Computed values

Crystal & Symmetry & System & Functional & Remark & Result \\
\hline
Y₂AsO & R-3m & - & r2SCAN+rVV10 & - & formation energy -2.3 eV/atom \\
BiSb2Te4 & R-3m & - & rev-vdW-DF2 & - & sliding energy barrier 8.93 meV/Å^2; interlayer sliding barrier (at the harder gap if there are two) 8.93 meV/Å^2 \\
RbPbI₃ & Pnma & - & DD-r2SCANH with spin-orbit coupling & - & energy by which the lowest direct gap exceeds the band gap with the DD-r2SCANH functional 0.06 eV \\
Pb₇InZr₈O₂₄ & P1 & - & B3LYP & the magnetic order is undecided & magnetic moment per atom 0.0 μB per atom \\
Sr2Pd3Sb3 & Immm & (001) surface & DFT-r2SCAN & - & specific surface energy 0.7 J m⁻² \\
Rb₃GeTe₃ & C2/c & - & r2SCAN+rVV10 & - & magnetic moment per atom 0.0 μB per atom \\
IrZn4 & I4/m & (101) surface & DFT-PBEsol & - & specific surface energy 1.4 J m⁻² \\
gamma-MoC(10-10) slab & P-6m2 & - & DFT-r2SCAN & - & r2SCAN-calculated oxygen adsorption energy ΔE_O -1.29 eV; r2SCAN-calculated nitrogen adsorption energy ΔE_N -1.49 eV; nitrogen adsorption energy minus oxygen adsorption energy with the r2SCAN meta-GGA functional -0.201 eV \\
Ca5Zn3 & I4/mcm & - & DFT-r2SCAN & - & mass density 2.80 g/cm³; decomposition energy (negative if stable) -2 meV per atom; cohesive energy 2.05 eV/atom; D(E_F) 0.89 per eV per atom \\
Ti4N5 & I4/m & - & DFT-r2SCAN & - & degree of elongation of the equilibrium particle shape 1.02; flatness of the minimum-surface-energy crystal shape 1; surface area fraction of the dominant form on the equilibrium crystal shape 52 %; ⟨γ⟩_Wulff 1.333 J m⁻²; 5 nm particle formation energy -1.606 eV/atom; sphericity of the Wulff shape 0.85 \\
double perovskite Sr₂MgUO₆(10-2) slab & - & - & DFT-r2SCAN & perhaps lowered by a distortion & specific surface energy 1.1 J m⁻² \\
InGaTe₃ & Cc & - & r2SCAN+rVV10 & - & volume 34 Å^3/atom \\